Calculated properties

When methoxo(methyl)bis(methylcyclopentadienyl)hafnium adsorbed on amorphous HfO2 film surface with an areal OH density of 6.7/nm² (1.19 nm² cell) is calculated with transition-state theory on r2SCAN+rVV10 (remark: not checked against measurements; one patch of a glass that a learned potential made), the Arrhenius Ea for molecular desorption at 250 °C is 1.46 eV, the log10 of the prefactor of molecular desorption in s⁻¹ at 250 °C is 19.3, the log10 of the first-order rate constant for molecular desorption in s⁻¹ at 150 °C is 1.9, the log10 of the first-order rate constant for molecular desorption in s⁻¹ at 250 °C is 5.3, the log10 of the first-order rate constant for molecular desorption in s⁻¹ at 350 °C is 7.5 and the log10 of the first-order rate constant for molecular desorption in s⁻¹ at 450 °C is 9.1.

When Mo(C6H6)2 adsorbed on OH- and NH-terminated β-Si3N4(0001) (6.0 OH/nm², 6.0 NH/nm²) (1.50 nm² cell) is calculated with transition-state theory on HSE06-D3(BJ)//r2SCAN+rVV10 (remark: not checked against measurements; a structure isn't fully relaxed; the slab has a lower form), the Arrhenius Ea for molecular desorption at 250 °C is 0.63 eV, the log10 of the first-order rate constant for molecular desorption in s⁻¹ at 150 °C is 9.1, the log10 of the first-order rate constant for molecular desorption in s⁻¹ at 250 °C is 10.6, the log10 of the first-order rate constant for molecular desorption in s⁻¹ at 350 °C is 11.5 and the log10 of the first-order rate constant for molecular desorption in s⁻¹ at 450 °C is 12.2.

When bis(acetylacetonato)dicarbonylruthenium adsorbed on a full inhibitor layer of acetic acid (bound by AcOH + OH* → C2H3O2* + H2O; 3.4 per nm²) on amorphous SiO2 with 4.1 OH per nm² (1.45 nm² cell) is calculated with transition-state theory on ωB97M-V//r2SCAN+rVV10 (remark: not checked against measurements; crowded by its periodic images; one patch of a glass that a learned potential made; the slab has a lower form; with estimated vibrations), the Arrhenius Ea for molecular desorption at 250 °C is 1.08 eV, the log10 of the first-order rate constant for molecular desorption in s⁻¹ at 150 °C is 5.8, the log10 of the first-order rate constant for molecular desorption in s⁻¹ at 250 °C is 8.3 and the log10 of the first-order rate constant for molecular desorption in s⁻¹ at 350 °C is 10.0.

When bis(ethylcyclopentadienyl)ruthenium adsorbed on a full inhibitor layer of N,N-dimethylaniline (bound by PhNMe2 → C8H10N* + ½ H2; 1.9 per nm²), less one molecule per cell, on bare ruthenium(0001) (1.57 nm² cell) is calculated with transition-state theory on r2SCAN+rVV10 (remark: not checked against measurements; with estimated vibrations), the Arrhenius Ea for molecular desorption at 250 °C is 1.04 eV, the log10 of the prefactor of molecular desorption in s⁻¹ at 250 °C is 18.2, the log10 of the first-order rate constant for molecular desorption in s⁻¹ at 150 °C is 5.8, the log10 of the first-order rate constant for molecular desorption in s⁻¹ at 250 °C is 8.2 and the log10 of the first-order rate constant for molecular desorption in s⁻¹ at 350 °C is 9.8.

We ran transition-state theory on rev-vdW-DF2//r2SCAN+rVV10 on MoCl5 adsorbed on a full inhibitor layer of trichloro(propyl)silane (bound by Si(nPr)Cl3 + H* → SiC3H7Cl2* + HCl; 2.7 per nm²), less one molecule per cell, on amorphous Al2O3 film surface with an areal OH density of 7.2/nm² (1.11 nm² cell) (remark: not checked against measurements; one patch of a glass that a learned potential made; the slab has a lower form; with estimated vibrations) and found that its Arrhenius Ea for molecular desorption at 400 °C is 1.15 eV, its log10 of the first-order rate constant for molecular desorption in s⁻¹ at 250 °C is 7.2, its log10 of the first-order rate constant for molecular desorption in s⁻¹ at 400 °C is 9.7 and its log10 of the first-order rate constant for molecular desorption in s⁻¹ at 550 °C is 11.3.

When (cyclopentadienyl)tris(dimethylamido)hafnium adsorbed on a full inhibitor layer of 3-hexyne (bound by hexyne → C6H9* + ½ H2; 3.4 per nm²), less one molecule per cell, on bare tungsten(110) (1.48 nm² cell) is calculated with transition-state theory on r2SCAN+rVV10 (remark: not checked against measurements; with estimated vibrations), the Arrhenius Ea for molecular desorption at 250 °C is 1.50 eV, the log10 of the prefactor of molecular desorption in s⁻¹ at 250 °C is 24.0, the log10 of the first-order rate constant for molecular desorption in s⁻¹ at 150 °C is 6.2, the log10 of the first-order rate constant for molecular desorption in s⁻¹ at 250 °C is 9.6 and the log10 of the first-order rate constant for molecular desorption in s⁻¹ at 350 °C is 11.9.

When HfCl4 adsorbed on a full inhibitor layer of aniline (bound by aniline + OH* → C6H6N* + H2O; 4.3 per nm²), less one molecule per cell, on amorphous InGaZnO4 film surface with an areal OH density of 6.9/nm² (1.16 nm² cell) is calculated with transition-state theory on r2SCAN+rVV10 (remark: not checked against measurements; one patch of a glass that a learned potential made; the slab has a lower form; with estimated vibrations), the Arrhenius Ea for molecular desorption at 250 °C is 1.26 eV, the log10 of the prefactor of molecular desorption in s⁻¹ at 250 °C is 19.0, the log10 of the first-order rate constant for molecular desorption in s⁻¹ at 150 °C is 4.0, the log10 of the first-order rate constant for molecular desorption in s⁻¹ at 250 °C is 6.9 and the log10 of the first-order rate constant for molecular desorption in s⁻¹ at 350 °C is 8.8.

We ran transition-state theory on HSE06-D3(BJ)//r2SCAN+rVV10 on Ge2H6 adsorbed on pristine Si(100) with tilted dimers in a p(2×2) arrangement (1.18 nm² cell) (remark: not checked against measurements) and found that its Arrhenius Ea for molecular desorption at 250 °C is 0.83 eV, its log10 of the first-order rate constant for molecular desorption in s⁻¹ at 150 °C is 6.1, its log10 of the first-order rate constant for molecular desorption in s⁻¹ at 250 °C is 8.1, its log10 of the first-order rate constant for molecular desorption in s⁻¹ at 350 °C is 9.3 and its log10 of the first-order rate constant for molecular desorption in s⁻¹ at 450 °C is 10.2.